Simulation summary

Compound, Case, Theory, Remark, Molecular ΔE_ads (negative for binding) [eV]
amorphous SiO2 with 4.1×10¹⁴ OH/cm², "Hf(NO3)4 adsorbed on a full inhibitor layer of acetic acid (bound by AcOH + OH* → C2H3O2* + H2O; 3.4 per nm²), A = 1.45 nm² per cell", r2SCAN+rVV10, not checked against measurements; one patch of a glass that a learned potential made; the slab has a lower form, -1.52